HISS run on diamond cubic Si [Fd-3m, No. 227], Na_{i}–C_{Si} center, total spin moment of 0 μB in the +1 charge state and 1 μB in the 0 charge state (remark: one charge is never the lowest (negative U); the pair isn't bound at some charges) finished: mass-weighted displacement ΔQ between the charge states (+1/0) = 9.67 amu^½ Å, largest displacement of an atom between the charge states (+1/0) = 1.37 Å
HISS run on tetragonal O3SrTi [I4/mcm, No. 140], point defect Vac_{Ti}, total spin moment of 1 μB in the -3 charge state and 0 μB in the -4 charge state (remark: one charge is never the lowest (negative U); depends on the cell's size; may include a distortion of the host itself) finished: mass-weighted displacement ΔQ between the charge states (-3/-4) = 3.57 amu^½ Å, largest displacement of an atom between the charge states (-3/-4) = 0.27 Å